[B2GP-PLYP-D3(BJ)//ωB97X-D3(BJ)] dissociative electron attachment to gas-phase MoH6 yielding MoH5⁻ + H (remark: not checked against measurements): thermodynamic energy threshold E_thr at 0 K = 1.09 eV
[r2SCAN-D4//ωB97X-D3(BJ)] gas-phase ion-pair process e⁻ + Bi(OH)3 → Bi(OH)2⁺ + OH⁻ + e⁻ (remark: not checked against measurements): thermodynamic energy threshold E_thr at 0 K = 9.22 eV
[CCSD(T)//ωB97X-D3(BJ)] the gas-phase dissociative electron attachment e⁻ + HfF2(OH)2 → HfF(OH)2 + F⁻ (remark: not checked against measurements): thermodynamic energy threshold E_thr at 0 K = 3.60 eV
[B2GP-PLYP-D3(BJ)//ωB97X-D3(BJ)] gas-phase ion-pair formation e⁻ + ZrCl3(OSiMe3) → ZrCl3⁻ + OSiMe3⁺ (rearranged) + e⁻ (remark: not checked against measurements; a ground state's spin is unsure; spin-contaminated): thermodynamic energy threshold E_thr at 0 K = 10.57 eV
[B2GP-PLYP-D3(BJ)//ωB97X-D3(BJ)] dissociative electron ionisation of isolated Re(OH) (products: Re, OH⁺, 2 e⁻) (remark: not checked against measurements; includes a large, rough spin-orbit shift): thermodynamic energy threshold E_thr at 0 K = 16.49 eV
[B2GP-PLYP-D3(BJ)//ωB97X-D3(BJ)] gas-phase dissociative electron attachment e⁻ + n-C4H10 → CH3CHCH2CH3 + H⁻, parent molecule: butane (remark: not checked against measurements): thermodynamic energy threshold E_thr at 0 K = 3.56 eV
[PBE0-D3(BJ)//ωB97X-D3(BJ)] gas-phase dissociative electron attachment e⁻ + Htfac → CF3C(OH)CHC(O)CH2⁻ (rearranged) + H, parent molecule: trifluoroacetylacetone (enol) (remark: not checked against measurements): thermodynamic energy threshold E_thr at 0 K = 1.06 eV
[B2GP-PLYP-D3(BJ)//ωB97X-D3(BJ)] gas-phase ion-pair formation e⁻ + SnH3(OSiMe3) → SnH2(OSiMe3)⁺ (rearranged) + H⁻ + e⁻ (remark: not checked against measurements): thermodynamic energy threshold E_thr at 0 K = 8.90 eV
[PBE0-D3(BJ)//ωB97X-D3(BJ)] the gas-phase dissociative electron attachment e⁻ + HNSi → SiN + H⁻, parent molecule: iminosilylene (remark: not checked against measurements): thermodynamic energy threshold E_thr at 0 K = 4.74 eV
[CCSD(T)//ωB97X-D3(BJ)] dissociation of an isolated FeS2 molecule into FeS and S⁻ upon capture of a free electron (remark: not checked against measurements; a ground state's spin is unsure): thermodynamic energy threshold E_thr at 0 K = 0.74 eV
[PBE0-D3(BJ)//ωB97X-D3(BJ)] gas-phase electron–WO2Cl collision process yielding the WO2⁺ fragment ion, a neutral Cl atom and 2 free electrons (remark: not checked against measurements): thermodynamic energy threshold E_thr at 0 K = 13.61 eV
[r2SCAN-D4//ωB97X-D3(BJ)] the gas-phase dissociative ionization e⁻ + AlCl3(py) → AlCl3 + pyridine⁺ + 2 e⁻, py: pyridine (remark: not checked against measurements): thermodynamic energy threshold E_thr at 0 K = 10.58 eV
[B2GP-PLYP-D3(BJ)//ωB97X-D3(BJ)] gas-phase dissociative electron attachment e⁻ + Ge(CH2tBu)Cl3 → GeCl3 + CH2tBu⁻ (remark: not checked against measurements): thermodynamic energy threshold E_thr at 0 K = 3.28 eV
[PBE0-D3(BJ)//ωB97X-D3(BJ)] dissociation of an isolated CFCl2Br molecule into CFClBr and Cl⁻ upon capture of a free electron (remark: not checked against measurements): thermodynamic energy threshold E_thr at 0 K = -0.43 eV
[ωB97M-V//ωB97X-D3(BJ)] gas-phase ion-pair process e⁻ + RuH(PF3) → RuH⁺ + PF3⁻ + e⁻ (remark: not checked against measurements; a ground state's spin is unsure): thermodynamic energy threshold E_thr at 0 K = 10.52 eV
[B2GP-PLYP-D3(BJ)//ωB97X-D3(BJ)] gas-phase dissociative electron attachment e⁻ + TiCl3(SMe) → TiCl3⁻ + SMe (remark: not checked against measurements): thermodynamic energy threshold E_thr at 0 K = 0.95 eV
[CCSD(T)//ωB97X-D3(BJ)] electron attachment to an isolated CF3CF2CH3 molecule with dissociation into neutral CH3CF2 and the CF3⁻ anion, parent molecule: 1,1,1,2,2-pentafluoropropane (remark: not checked against measurements): thermodynamic energy threshold E_thr at 0 K = 2.39 eV
[PBE0-D3(BJ)//ωB97X-D3(BJ)] Co(CO)2⁻ formation through loss of neutral SiCl3 in DEA to gaseous Co(SiCl3)(CO)2 (remark: not checked against measurements; a ground state's spin is unsure): thermodynamic energy threshold E_thr at 0 K = 1.28 eV
[CCSD(T)//ωB97X-D3(BJ)] the gas-phase dissociative ionization e⁻ + IrH2F2 → IrH2F + F⁺ + 2 e⁻ (remark: not checked against measurements): thermodynamic energy threshold E_thr at 0 K = 21.44 eV
[CCSD(T)//ωB97X-D3(BJ)] dissociative electron attachment to gas-phase LaCl2 yielding LaCl⁻ + Cl (remark: not checked against measurements): thermodynamic energy threshold E_thr at 0 K = 4.04 eV
[PBE0-D3(BJ)//ωB97X-D3(BJ)] dissociative electron attachment to gas-phase B(PH3) giving B⁻ + PH3 (remark: not checked against measurements; a ground state's spin is unsure): thermodynamic energy threshold E_thr at 0 K = 0.23 eV
[PBE0-D3(BJ)//ωB97X-D3(BJ)] gas-phase dissociative electron attachment e⁻ + OEt → C2H5 + O⁻, parent molecule: ethoxyl radical (remark: not checked against measurements; a structure keeps a stray imaginary mode): thermodynamic energy threshold E_thr at 0 K = 2.62 eV
[B2GP-PLYP-D3(BJ)//ωB97X-D3(BJ)] gas-phase ion-pair formation e⁻ + TiCl3(OtBu) → TiCl2(OtBu)⁺ + Cl⁻ + e⁻ (remark: not checked against measurements): thermodynamic energy threshold E_thr at 0 K = 8.33 eV
[PBE0-D3(BJ)//ωB97X-D3(BJ)] dissociation of an isolated GeH2I molecule into GeHI and H⁻ upon capture of a free electron (remark: not checked against measurements): thermodynamic energy threshold E_thr at 0 K = 1.36 eV